Simulation summary

| compound | case | theory | remark | initial-state ΔBE(In 1s) vs. the In mean in the defect-free film [eV] | initial-state contribution to the In 1s binding energy shift, referenced to the same atom with no defect present [eV] |
|---|---|---|---|---|---|
| a-InGaZnO4 (cooling rate 270 K/ps) | In atom (bonded to 5 O and 1 H; to 5 O without the defect; 1.91 Å from the defect) at an O vacancy holding one H (charge -1; as H on metal; the missing O was bonded to 2 In and 2 Zn; nearest metals Zn at 1.9 Å, In at 2.0 Å, In at 2.5 Å, Zn at 2.8 Å and In at 3.5 Å) | r²SCAN | not checked against measurements; a learned potential made the glass; metals trap two of the electrons, and in HSE06 such forms are almost never as stable as charge +1; includes a lasting rearrangement of the glass; without the cell's charged background, about 0.2 eV higher per unit of positive charge; with the core hole its sign may differ | 0.41 | 0.38 |